underdense amorphous InGaZnO4 of density 4.75 g/cm³, O atom (bonded to 1 Ga and 2 Zn at 1.80 to 1.97 Å), non-defective cell, melt-quench realization 4; LAK on r²SCAN geometries (remark: such values missed their lab check; a learned potential made the glass); NQCC C_Q for ¹⁷O: 4.39 MHz